Calculated properties

1. tetragonal strontium titanate (space group I4/mcm), cobalt dopant on a titanium site, charge -1, spin 2, about C1 symmetry, nucleus: Ti with 6 O at 1.87 to 2.06 Å, 3.88 Å from the atom with the most spin: DD-PBE0 on HSE06 geometries (remark: not checked against measurements; the ground state is unsure; some of the distortion may be the host's own; the sign means little, as η is near 1) e²qQ/h of ⁴⁷Ti -4.89 MHz
2. rutile titanium dioxide (space group P42/mnm), platinum dopant on a titanium site, charge +1, spin 1/2, about C1 symmetry, nucleus: Ti with 6 O at 1.82 to 2.12 Å, 2.12 Å from the atom with the most spin: PBEsol on HSE06 geometries (remark: not checked against measurements) e²qQ/h of ⁴⁷Ti -21.8 MHz